Q: What does transition-state theory on optB88-vdW//r²SCAN+rVV10 give for the reaction MoCl5 → MoCl4* + Cl* at a full inhibitor layer of FC6H4NH2 (bound by FC6H4NH2 → C6H5NF* + ½ H2; 2.7 per nm²), less one molecule per cell, on W(110) (clean surface) (1.48 nm² surface unit cell, gas-phase pressure of 10 Pa) (remark: not checked against measurements; the inhibitors move aside, over an unknown barrier; with estimated vibrations)?
A: The Arrhenius activation energy of the reaction from the adsorbed state at 400 °C is 0.29 eV, the log10[k(400 °C)/s⁻¹] for the adsorbed precursor state reacting is 11.0, the log10 of the reverse rate constant in s⁻¹ at 400 °C is 2.9 and the log10 of the reaction probability at 400 °C is 0.0.

Q: What does transition-state theory on optB88-vdW//r²SCAN+rVV10 give for the reaction [C4H9S]* + AlHMe2 → Me* + [C4H9S]AlHMe (AlHMe2 = hydridodimethylaluminium) at a full inhibitor layer of butanethiol (bound by BuSH → C4H9S* + ½ H2; 5.6 per nm²) on clean TiN(100) surface (1.78 nm² surface unit cell, gas-phase pressure of 10 Pa) (remark: not checked against measurements; in the adsorbed product the ligand only bridges to the surface; other bonds change too; the reference layer relaxed to a lower form; with estimated vibrations)?
A: The k_B T² d ln k_des/dT for the gaseous product at 250 °C is 1.11 eV and the log10 of the desorption rate constant of the gaseous product in s⁻¹ at 250 °C is 10.9.

Q: What does transition-state theory on optB88-vdW//r²SCAN+rVV10 give for bis(hexafluoroacetylacetonato)copper adsorbed on a full inhibitor layer of aniline (bound by aniline → C6H6N* + ½ H2; 1.9 per nm²), less one molecule per cell, on Ru(0001) (clean surface) (1.57 nm² surface unit cell, gas-phase pressure of 10 Pa) (remark: not checked against measurements; with estimated vibrations)?
A: The log10 θ_mol,eq (fractional, non-reactive) at 250 °C is 0.0.

Task: estimate the transition-state theory on rev-vdW-DF2//r²SCAN+rVV10 result for the reaction O-H* + Y(MeCp)3 → O-Y(MeCp)2* + MeCpH (Y(MeCp)3 = tris(methylcyclopentadienyl)yttrium) at a full inhibitor layer of aniline (bound by aniline + OH* → C6H6N* + H2O; 4.2 per nm²) on a-HfO₂ (6.7 OH/nm²) (1.19 nm² surface unit cell, gas-phase pressure of 10 Pa) (remark: not checked against measurements; a surface atom is drawn up, over an unknown barrier; from a constrained structure, not a true saddle; one patch of a glass that a learned potential made; the final products' energy is unknown; with estimated vibrations).
Answer: log10 of the net rate per site in s⁻¹ at 150 °C, ignoring competing reactions -32.8, log10 of the net rate per site in s⁻¹ at 250 °C, ignoring competing reactions -27.2 and log10 of the net rate per site in s⁻¹ at 350 °C, ignoring competing reactions -23.3